Computed values

We ran HSE06 on r2SCAN geometries on an O atom (bonded to 1 In and 2 Zn at 1.87 to 2.09 Å) in InGaZnO4 (amorphous, low density, 5.24 g/cm³) (defect-free, quenched sample 1) (remark: such values missed their lab check; a learned potential made the glass) and found that its ¹⁷O QCC (C_Q) is 5.65 MHz.